orthorhombic WSiS4 (Pca21) was studied in HSE06+D3, where its calculated least direct gap equals 2.51 eV, its calculated band gap with spin-orbit coupling equals 2.22 eV, its density equals 4.28 g/cm³ and its energy above competing phases equals 48 meV/atom.